| crystal | functional | remark | bond dissociation energy at 0 K [eV] |
|---|---|---|---|
| cleavage of the WF2Cl2–Cl bond in gas-phase WF2Cl3 | CCSD(T)//ωB97X-D3(BJ) | not checked against measurements | 3.33 |
| the gas-phase dissociation HfCl(NMe2)3 → HfCl(NMe2)2 + NMe2 | ωB97M-V//ωB97X-D3(BJ) | not checked against measurements | 4.23 |